Calculated properties

Calculations on the reaction Al(N(CH3)2)3* → Al(N(CH3)2)2* + N(CH3)2* on Al/Sc-terminated Al3Sc(111) precovered with 2.0 acac per nm² (2.03 nm² cell, acac: acetylacetonate) with r2SCAN+rVV10//rev-vdW-DF2 (remark: the same calculation in rev-vdW-DF2 missed its lab check on clean surfaces' barriers; the layer rearranges into a higher form than its reference, and a lower one may exist) yield a reaction barrier measured from the adsorbed reactant of 0.79 eV. With HSE06 ΔSCF on r2SCAN geometries, we obtain for an O atom (neighbours Ga at 1.91 Å (which has 5 O), Ga at 1.97 Å (6 O), Ga at 2.02 Å (5 O), Zn at 2.17 Å (5 O)) in amorphous 1:4:1 indium-gallium-zinc oxide (defect-free, quenched sample 7) (remark: not checked against measurements; a learned potential made the glass) an EB(O 1s) − ⟨EB(O 1s, defect-free film)⟩ of -0.71 eV. With rev-vdW-DF2//r2SCAN+rVV10, we obtain for the removal of one surface atom as NH3(g) on β-Si3N4(0001) with 6.0 OH and 6.0 NH per nm², after adsorbing 2.7 HCl per nm² (1.50 nm² cell) (remark: not checked against measurements; a rebuilt layer, which a real surface needn't reach; an upper bound; the starting surface has a lower form) a ΔE_rem (minimum over sites found, any ligands supplied by the surface) of 1.20 eV. Calculations on the splitting of surface-bound Al(CH₃)Cl₂ into surface-bound Al(CH₃)Cl and Cl on the Al/Co-terminated (110) face of CoAl already carrying 13.2 adsorbed aluminum atoms per square nanometer (0.91 nm² cell) with harmonic transition-state theory on rev-vdW-DF2 (remark: this method missed its lab check on clean surfaces' barriers; a bond is so stretched that an adsorbate may be little more than its pieces; the saddle has no imaginary mode on a rigid slab; may be too fast, as any rise to the separated fragments isn't counted; a reactant or product has no intact minimum; further bonds break past the saddle) yield a log10 of the forward rate constant in s⁻¹ at 200 °C of 9.0, a log10 of the forward rate constant in s⁻¹ at 300 °C of 9.6 and a log10 of the forward rate constant in s⁻¹ at 400 °C of 10.0. Calculations on C on B's site next to Mg on B's site in h-BN (P63/mmc) (at the measured lattice, charge -1, spin 1/2, about C1 symmetry, nucleus: Mg with 4 N at 1.88 to 2.23 Å, part of the defect, 2.75 Å from the atom with the most spin) with r2SCAN on HSE06 geometries (remark: this charge is never the stable one; the isotropic part lacks core polarization) yield an A_iso(²⁵Mg) of -5.89 MHz and an anisotropic ²⁵Mg hyperfine coupling constant b (A∥ = a + 2b) of -0.62 MHz. Calculations on Nb incorporated on the In sublattice in indium(III) phosphide (net spin 1 μB at charge +1 and 2 μB at charge 0) with HISS (remark: such values missed their lab check) yield an emission linewidth at 0 K for electron capture by the +1 charge state of 0.16 eV and an emission linewidth at 0 K for hole capture by the 0 charge state of 0.16 eV. With r2SCAN+rVV10, we obtain for the reaction As-As + HF → As-F + H-As of one molecule with one As-As bond in amorphous As2Se3 (at one 2.57 Å bond picked for a low transition state, with the attacked As bonded to 2 Se and 1 As, and the leaving As to 2 Se and 1 As at angles of 93° and 104° to the bond) (remark: a learned potential made the glass) a ΔZPE of the pre-reaction complex (vs. free molecule + bare glass) of 0.04 eV and a ZPE(products) − ZPE(free reactant molecule) − ZPE(empty glass) of 0.00 eV. With r2SCAN molecular dynamics, we obtain for the recoil ejection of Hf from the surface of reconstructed clean monoclinic HfO₂(001) after replacing O with S at a density of 11.4 per nm² (kick along the outward normal to the Hf atom, which has 2 Hf-O and 5 Hf-S bonds to the surface and lies 1.36 Å below the highest atom, 1.06 nm² cell at 0 K, one trajectory after a recoil of 21.3 eV, the departing fragment being the kicked atoms with any ligands that hung on them, less any that have broken away) a fragment magnetic moment from atomic-sphere integration, t = 89.97 fs of 0.00 Bohr magnetons, a fragment magnetic moment from atomic-sphere integration, t = 108.99 fs of 0.00 Bohr magnetons, a fragment magnetic moment from atomic-sphere integration, t = 129.56 fs of 0.00 Bohr magnetons, a fragment magnetic moment from atomic-sphere integration, t = 161.64 fs of 0.00 Bohr magnetons, a fragment magnetic moment from atomic-sphere integration, t = 260.75 fs of 0.00 Bohr magnetons and a fragment magnetic moment from atomic-sphere integration, t = 319.02 fs of 0.00 Bohr magnetons. Calculations on the second intermediate in the aqueous cleavage of the Si-Si bond of SiH(OSiH3)2-SiH3 (a cluster model of silicon's native oxide) by F⁻ with NH4⁺ (3 further explicit waters, etchant at 1 mol/L, its parts already together, associative path; at this point: with the bond broken and a new group on the center) with ωB97M-V/SMD//B3LYP-D4 yield an IAO-derived charge of the silicon center of 1.73 e, a net atomic charge of the leaving Si from IAO population analysis of -0.28 e and a Wiberg bond index (WBI) for the new Si-F bond of 0.62. Calculations on a surface Zn atom (bonded to 4 O; 2.6 Å below the adsorbate-free surface's top heavy atom) beside reacted Zr(NEtMe)4 (turned into C12H33N4Zr (with H from the slab, on Ga and O)) on amorphous InGaZnO4 with 6.9 OH per nm² (coverage 0.43 per nm²) with PBEsol ΔSCF on r2SCAN+rVV10 geometries (remark: its lab check passed, but had no case like this; one small patch, and a learned potential made the glass; the surface is metastable, as it has a lower form; other products may be lower) yield a Zn 2p3/2 BE shift from the substrate signal of 0.25 eV. Calculations on the conversion of adsorbed (CH₃)₂NNH₂ to adsorbed CH₃N(CH₂)NH₂ plus adsorbed hydrogen on Ru(0001) covered beforehand by 1.3 DMBD per nm² (1.59 nm² cell, dmbd: 2,3-dimethylbutadiene) with RPBE//rev-vdW-DF2 yield a reaction barrier measured from the adsorbed reactant of 0.80 eV. Calculations on Zn₂SnO₄ (P₄₁₂₂) doped with 1.5×10^21 cm^-3 W on Zn sites (6.25% substitution) (periodic array of neutral dopants, site beside 6 O, at the undoped r2SCAN lattice, site symmetry 2, no spin-orbit coupling) with HSE06 on r2SCAN geometries (remark: this method missed its lab check) yield a Drude effective mass in the c direction of the dopant-free host with the same number of electrons in rigid bands of 0.449 m_e and a m*_opt ⊥ c (undoped host, rigid bands, same n) of 0.457 m_e. With HSE06, we obtain for a complex of Mg incorporated on the Si sublattice and As incorporated on the Si sublattice in 4H-silicon carbide (No. 186) (4H polytype, charge +1, spin 1, on the hexagonal site of Si and the quasi-cubic site of Si, about Cs symmetry, nucleus: Si with 4 C at 1.85 to 1.89 Å, 3.77 Å from the atom with the most spin, mean of 2 alike) a net unpaired spin inside the atomic Voronoi polyhedron of 0.005 electrons, a local s-channel spin population (PAW-sphere projection) of -0.003 electrons and an integrated d spin density inside the atomic PAW sphere of 0.009 electrons. With LAK on r2SCAN geometries, we obtain for a hydroxyl's O at interstitial H (charge -1; with two electrons trapped on metals) in amorphous 1:3:6 indium-gallium-zinc oxide (remark: such values missed their lab check; a learned potential made the glass; some sites may ionize in a larger cell; some sites include a lasting rearrangement of the glass; most sites are probably less stable than at charge +1) a mean abs(C_Q) of ¹⁷O bonded to 1 In and 2 Zn (3 sites) of 5.70 MHz, an average of abs(C_Q) for oxygen-17 over the 4 sites where it is bound to 2 Zn of 5.86 MHz and an average of abs(C_Q) for oxygen-17 over the 4 sites where it is bound to 3 Zn of 6.02 MHz. Calculations on the reaction TaF5* → TaF4* + F* on Si-terminated TaSi2(10-12) precovered with 15.7 F per nm² (1.53 nm² cell) with rev-vdW-DF2 (remark: this method missed its lab check on clean surfaces' barriers; the layer has a lower arrangement that the search missed; the surface itself rearranges; counts from the reactant's rearranged layer; the search may have missed a lower arrangement of the layer; may include a further rebuilding of the surface; any barrier to entering the layer is left out) yield an energy of the activated complex relative to the reactant in the gas phase of -0.06 eV. With ωB97M-V/SMD//B3LYP-D4, we obtain for the reaction of HCl with AlCl₂(H₂O)–NHAl(OH)₂(H₂O) (model compound for AlN) that cleaves the Al–N linkage in aqueous solution (3 further explicit waters, etchant at 1 mol/L, its parts already together, a path on which the metal first binds the new group) (remark: this method missed its lab check; a structure keeps a stray imaginary mode; includes the metal's uptake of water; the metal may hold too few waters; forms with a further bridge, which can be much lower, were left out) a relative Gibbs energy of the pre-reactive complex (25 °C, separated reactants as zero) of -45.5 kJ mol⁻¹. With ωB97M-V//ωB97X-D3(BJ), we obtain for the gas-phase protolysis TiCl4 + CH3C(O)OH → Ti(CH3C(O)O)Cl3 + HCl (remark: this method missed its lab check on transition metals' reaction enthalpies) a reaction enthalpy ΔHr (298 K) of 2.5 kJ mol⁻¹, a reaction free energy ΔG at 100 °C and 1 bar of 7.4 kJ mol⁻¹, a reaction free energy ΔG at 200 °C and 1 bar of 9.1 kJ mol⁻¹, a reaction free energy ΔG at 300 °C and 1 bar of 10.8 kJ mol⁻¹ and a reaction free energy ΔG at 400 °C and 1 bar of 12.5 kJ mol⁻¹. With ωB97M-V/SMD//B3LYP-D4, we obtain for the aqueous oxidation of the Si-H bond of Si(GeH3)3-H (a cluster model of SiGe) by H2O2 with HCl (3 further explicit waters, etchant at 1 mol/L, its parts already together, one-step oxidation) (remark: this method missed its lab check; the change with temperature is unreliable; probably too high, as this functional overestimates saddles with a long O-O bond) a ΔG‡(80 °C, largest rise from reactants or any earlier minimum) of 148.1 kJ mol⁻¹ and a log10 of the pseudo-first-order Eyring rate constant per bond in s⁻¹ at 80 °C and 1 mol/L preassociated etchant of -9.0. With PBEsol on r2SCAN geometries, we obtain for vacancy-assisted Au migration in RuTi (No. 221) (on Ti's site, paired with a vacancy of Ti, rich limits set by the pure elements or spontaneous vacancies, ignoring other compounds) (remark: the same calculation in r2SCAN missed its lab check; may not be converged with the cell's size; an upper bound; diffusion in real samples may be far faster) a Q with thermal equilibrium vacancies (Ru-rich limit) of 5.22 eV and a Q with thermal equilibrium vacancies (Ti-rich limit) of 6.73 eV. Calculations on the reaction Sc* + 3 F* + NH3(g) → Sc vacancy + ScF2(NH2)(g) + HF(g) at a top Sc atom (originally bonded to 5 F) on fivefold site on the (100) surface of ScF₃ (1.62 nm² cell) with HSE06-D3(BJ)//r2SCAN+rVV10 (remark: r2SCAN+rVV10 missed its lab check on which materials etch; includes a rearrangement of the surface; the vacancy's form may be peculiar to r2SCAN+rVV10) yield a ΔE_rxn per atom removed (overall reaction) of 7.05 eV. Calculations on a Zn atom (bonded to 4 O; 2.56 Å from the defect) at an O vacancy (charge +2; the missing O was bonded to 1 Ga and 2 Zn; nearest metals Zn at 1.9 Å, Ga at 2.2 Å, Zn at 2.6 Å, Ga at 3.2 Å and Ga at 3.9 Å) in a-GaZnO (Ga:Zn = 1:2) with r2SCAN (remark: not checked against measurements; a learned potential made the glass; includes a lasting rearrangement of the glass; without the cell's charged background, about 0.2 eV higher per unit of positive charge; with the core hole its sign may differ) yield an initial-state contribution to the Zn 1s binding energy shift from the average over Zn atoms in the defect-free film of -0.06 eV and an initial-state Zn 1s core-level binding energy shift relative to the same atom in the defect-free structure of 0.30 eV. Calculations on a Cl atom (bonded to 2 La of the surface) of reacted SiHCl3 (split into Cl2HSi (on La and O) and Cl (on La)) on clean hexagonal La₂O₃(0001) (coverage 0.83 per nm²) with r2SCAN on r2SCAN+rVV10 geometries (remark: other products may be lower) yield a ground-state partial charge on Cl from Bader analysis of -0.78 e. Calculations on the band of the symmetric N-C stretch of CH3 bonded to N (mixed with the bend of OH bonded to two Al; rock of CH3 bonded to N; one mode per cell) at the reacting site before the step O-H* + O-SiMe2(NMe2)* → (O)2SiMe2* + HNMe2 (earlier: SiMe2(NMe2)2 binds at O-H and loses NMe2 as HNMe2) on OH-terminated α-Al₂O₃(0001) with 15.3 bridging OH nm⁻² (1.4 nm² cell) with PBEsol (remark: not checked against measurements) yield an out-of-plane IR intensity per cell of 25 km/mol. Calculations on a Zn atom (bonded to 4 O; 3.26 Å from the defect) at interstitial H (charge -1; as H on metal; nearest metals In at 1.8 Å, In at 2.0 Å, Zn at 2.4 Å, Zn at 2.7 Å and In at 3.2 Å) in amorphous In-Ga-Zn oxide (In:Ga:Zn = 2:1:2) with r2SCAN (remark: not checked against measurements; a learned potential made the glass; usually not the lowest form at this charge; without the cell's charged background, about 0.2 eV higher per unit of positive charge; with the core hole its sign may differ) yield an initial-state contribution to the Zn 1s binding energy shift from the average over Zn atoms in the defect-free film of -0.20 eV and an initial-state Zn 1s core-level binding energy shift relative to the same atom in the defect-free structure of 0.12 eV.